Within r2SCAN, an O atom (bonded to 1 In and 2 Ga; 2.95 Å from the defect) at an O vacancy with one H 2.9 Å away (charge -1; as H on metal; the missing O was bonded to 2 Ga and 1 Zn; the metals nearest to the vacant site are In at 2.1 Å, In at 2.1 Å, Zn at 2.2 Å, Zn at 3.3 Å and Ga at 3.4 Å) in a-InGaZnO (In:Ga:Zn = 2:1:2) (remark: not checked against measurements; a learned potential made the glass; it may ionize in a larger cell; metals trap two of the electrons, and in HSE06 such forms are almost never as stable as charge +1; includes a lasting rearrangement of the glass; without the cell's charged background, about 0.2 eV higher per unit of positive charge; with the core hole its sign may differ) is found to have an O 1s binding energy shift without final-state effects, relative to the O average in the defect-free film of 0.24 eV and an O 1s binding energy shift without final-state effects, relative to the same atom in the absence of the defect of -0.30 eV.
Within r2SCAN, an O atom (bonded to 4 Zn; 3.03 Å from the defect) at an O vacancy with one H 2.2 Å away (charge -1; as H on metal; the missing O was bonded to 4 Zn; the metals nearest to the vacant site are Zn at 1.6 Å, Zn at 1.6 Å, Zn at 1.9 Å, Zn at 2.3 Å and Zn at 3.4 Å) in amorphous In-Zn-O with In:Zn = 1:5 (remark: not checked against measurements; a learned potential made the glass; it may ionize in a larger cell; metals trap two of the electrons, and in HSE06 such forms are almost never as stable as charge +1; without the cell's charged background, about 0.2 eV higher per unit of positive charge; with the core hole its sign may differ) is found to have an O 1s binding energy shift without final-state effects, relative to the O average in the defect-free film of -0.82 eV and an O 1s binding energy shift without final-state effects, relative to the same atom in the absence of the defect of -0.19 eV.
Within r2SCAN, an O atom (bonded to 4 In; to 3 In without the defect; 3.14 Å from the defect) at interstitial H (charge +1; as a hydroxyl; nearest metals Ga at 2.7 Å, In at 2.7 Å, In at 2.8 Å, In at 2.9 Å and In at 3.0 Å) in amorphous In-Ga-Zn oxide (In:Ga:Zn = 4:1:1) (remark: not checked against measurements; a learned potential made the glass; includes a lasting rearrangement of the glass; without the cell's charged background, about 0.2 eV higher per unit of positive charge; with the core hole its sign may differ) is found to have an O 1s binding energy shift without final-state effects, relative to the O average in the defect-free film of 0.48 eV and an O 1s binding energy shift without final-state effects, relative to the same atom in the absence of the defect of 0.56 eV.
An O atom (bonded to 3 Ga; 3.96 Å from the defect) at interstitial H (charge -1; as a hydroxyl; nearest metals Ga at 2.4 Å, Ga at 2.4 Å, Ga at 2.5 Å, Ga at 3.0 Å and Ga at 3.2 Å) in Ga2O3 in the amorphous phase was studied in r2SCAN (remark: not checked against measurements; a learned potential made the glass; metals trap two of the electrons; without the cell's charged background, about 0.2 eV higher per unit of positive charge; with the core hole its sign may differ), where its O 1s binding energy shift without final-state effects, relative to the O average in the defect-free film equals 0.65 eV and its O 1s binding energy shift without final-state effects, relative to the same atom in the absence of the defect equals 0.05 eV.
An O atom (bonded to 3 In and 1 Zn; 2.70 Å from the defect) at an O vacancy (charge 0; the missing O was bonded to 3 In; nearest metals In at 1.7 Å, In at 1.9 Å, In at 2.0 Å, In at 3.6 Å and Zn at 3.7 Å) in a-InGaZnO (In:Ga:Zn = 3:1:1) was studied in r2SCAN (remark: not checked against measurements; a learned potential made the glass; with the core hole its sign may differ), where its O 1s binding energy shift without final-state effects, relative to the O average in the defect-free film equals 0.02 eV and its O 1s binding energy shift without final-state effects, relative to the same atom in the absence of the defect equals 0.11 eV.
An O atom (neighbours Ga at 1.84 Å (which has 4 O), Ga at 1.88 Å (4 O), Ga at 1.97 Å (3 O); 3.52 Å from the defect) at an O vacancy (charge 0; the missing O was bonded to 1 Ga and 3 Zn; nearest metals Ga at 1.6 Å, Zn at 1.7 Å, Zn at 2.6 Å, Zn at 2.8 Å and Ga at 3.2 Å) in amorphous Ga-Zn-O with Ga:Zn = 1:5 was studied in r2SCAN (remark: not checked against measurements; a learned potential made the glass; with the core hole its sign may differ), where its O 1s binding energy shift without final-state effects, relative to the O average in the defect-free film equals -0.05 eV and its O 1s binding energy shift without final-state effects, relative to the same atom in the absence of the defect equals -0.34 eV.
Within r2SCAN, an O atom (neighbours Ga at 1.82 Å (which has 4 O), Ga at 1.83 Å (4 O), Zn at 1.93 Å (4 O)) in amorphous Ga-Zn-O with Ga:Zn = 1:1 (pristine structure from quench run 5) (remark: not checked against measurements; a learned potential made the glass) is found to have an O 1s binding energy shift without final-state effects, relative to the O average in the defect-free film of 0.09 eV.
Within r2SCAN, an O atom (bonded to 3 Ga; to 1 In and 2 Ga without the defect; 2.40 Å from the defect) at an O vacancy holding two H (charge 0; as two H on metals; the missing O was bonded to 1 In, 1 Ga and 1 Zn; nearest metals Ga at 1.7 Å, Zn at 2.1 Å, In at 2.3 Å, Ga at 3.3 Å and Ga at 3.7 Å) in amorphous In-Ga-Zn oxide (In:Ga:Zn = 1:4:1) (remark: not checked against measurements; a learned potential made the glass; with the core hole its sign may differ) is found to have an O 1s binding energy shift without final-state effects, relative to the O average in the defect-free film of 0.03 eV and an O 1s binding energy shift without final-state effects, relative to the same atom in the absence of the defect of 0.18 eV.
Within r2SCAN, an O atom (bonded to 1 In and 2 Ga; 3.05 Å from the defect) at an O vacancy (charge +2; the missing O was bonded to 1 In and 2 Ga; nearest metals Ga at 2.0 Å, In at 2.0 Å, Ga at 3.0 Å, Ga at 3.1 Å and Ga at 3.5 Å) in amorphous In-Ga-Zn oxide (In:Ga:Zn = 2:3:1) (remark: not checked against measurements; a learned potential made the glass; without the cell's charged background, about 0.2 eV higher per unit of positive charge; with the core hole its sign may differ) is found to have an O 1s binding energy shift without final-state effects, relative to the O average in the defect-free film of 0.17 eV and an O 1s binding energy shift without final-state effects, relative to the same atom in the absence of the defect of 0.20 eV.
Within r2SCAN, an O atom (bonded to 3 Ga; 3.27 Å from the defect) at an O vacancy holding one H (charge -1; as H on metal; the missing O was bonded to 2 Ga and 2 Zn; nearest metals Zn at 1.6 Å, Ga at 1.8 Å, Ga at 2.1 Å, Zn at 2.2 Å and Ga at 3.2 Å) in amorphous Ga-Zn-O with Ga:Zn = 5:1 (remark: not checked against measurements; a learned potential made the glass; metals trap two of the electrons; without the cell's charged background, about 0.2 eV higher per unit of positive charge; with the core hole its sign may differ) is found to have an O 1s binding energy shift without final-state effects, relative to the O average in the defect-free film of -0.45 eV and an O 1s binding energy shift without final-state effects, relative to the same atom in the absence of the defect of -0.24 eV.
An O atom (bonded to 2 In, 1 Ga and 1 Zn; to 3 In and 1 Zn without the defect; 3.38 Å from the defect) at interstitial H (charge +1; as a hydroxyl; nearest metals Ga at 2.5 Å, In at 2.6 Å, Ga at 2.6 Å, In at 2.7 Å and In at 2.8 Å) in a-InGaZnO (In:Ga:Zn = 3:2:1) was studied in r2SCAN (remark: not checked against measurements; a learned potential made the glass; without the cell's charged background, about 0.2 eV higher per unit of positive charge; with the core hole its sign may differ), where its O 1s binding energy shift without final-state effects, relative to the O average in the defect-free film equals 0.07 eV and its O 1s binding energy shift without final-state effects, relative to the same atom in the absence of the defect equals 0.26 eV.
An O atom (bonded to 3 Ga; 2.38 Å from the defect) at an O vacancy with one H 4.1 Å away (charge +1; as H on metal; the missing O was bonded to 3 Ga; the metals nearest to the vacant site are Ga at 2.2 Å, Ga at 2.6 Å, Ga at 2.9 Å, Ga at 3.1 Å and Ga at 3.1 Å) in amorphous In-Ga oxide (In:Ga = 1:5) was studied in r2SCAN (remark: not checked against measurements; a learned potential made the glass; without the cell's charged background, about 0.2 eV higher per unit of positive charge; with the core hole its sign may differ), where its O 1s binding energy shift without final-state effects, relative to the O average in the defect-free film equals 0.14 eV and its O 1s binding energy shift without final-state effects, relative to the same atom in the absence of the defect equals -0.19 eV.
An O atom (bonded to 3 Ga; 3.54 Å from the defect) at an O vacancy (charge +2; the missing O was bonded to 2 Ga and 1 Zn; nearest metals Ga at 1.9 Å, Zn at 2.1 Å, Ga at 2.6 Å, Ga at 3.2 Å and Zn at 3.3 Å) in a-InGaZnO (In:Ga:Zn = 1:3:2) was studied in r2SCAN (remark: not checked against measurements; a learned potential made the glass; without the cell's charged background, about 0.2 eV higher per unit of positive charge; with the core hole its sign may differ), where its O 1s binding energy shift without final-state effects, relative to the O average in the defect-free film equals 0.16 eV and its O 1s binding energy shift without final-state effects, relative to the same atom in the absence of the defect equals -0.47 eV.
Within r2SCAN, an O atom (bonded to 2 In and 1 Ga; to 3 In and 1 Ga without the defect; 3.56 Å from the defect) at interstitial H (charge -1; as a hydroxyl; nearest metals Ga at 2.4 Å, In at 2.5 Å, In at 2.6 Å, In at 2.6 Å and In at 2.9 Å) in amorphous In-Ga oxide (In:Ga = 2:1) (remark: not checked against measurements; a learned potential made the glass; it may ionize in a larger cell; metals trap two of the electrons, and in HSE06 such forms are almost never as stable as charge +1; without the cell's charged background, about 0.2 eV higher per unit of positive charge; with the core hole its sign may differ) is found to have an O 1s binding energy shift without final-state effects, relative to the O average in the defect-free film of -0.07 eV and an O 1s binding energy shift without final-state effects, relative to the same atom in the absence of the defect of -0.05 eV.
An O atom (bonded to 1 In and 2 Ga; 2.66 Å from the defect) at an O vacancy (charge +2; the missing O was bonded to 3 Ga; nearest metals Ga at 1.8 Å, Ga at 2.1 Å, Ga at 2.8 Å, In at 3.1 Å and Ga at 3.5 Å) in amorphous In-Ga oxide (In:Ga = 1:2) was studied in r2SCAN (remark: not checked against measurements; a learned potential made the glass; without the cell's charged background, about 0.2 eV higher per unit of positive charge; with the core hole its sign may differ), where its O 1s binding energy shift without final-state effects, relative to the O average in the defect-free film equals -0.43 eV and its O 1s binding energy shift without final-state effects, relative to the same atom in the absence of the defect equals 0.43 eV.
Within r2SCAN, an O atom (bonded to 3 In and 1 Ga; to 2 In and 1 Ga without the defect; 3.33 Å from the defect) at interstitial H (charge -1; as a hydroxyl; nearest metals In at 2.6 Å, In at 2.6 Å, In at 2.7 Å, In at 2.7 Å and In at 3.1 Å) in amorphous In-Ga-O with In:Ga = 3:1 (remark: not checked against measurements; a learned potential made the glass; metals trap two of the electrons, and in HSE06 such forms are almost never as stable as charge +1; includes a lasting rearrangement of the glass; without the cell's charged background, about 0.2 eV higher per unit of positive charge; with the core hole its sign may differ) is found to have an O 1s binding energy shift without final-state effects, relative to the O average in the defect-free film of 0.30 eV and an O 1s binding energy shift without final-state effects, relative to the same atom in the absence of the defect of 0.24 eV.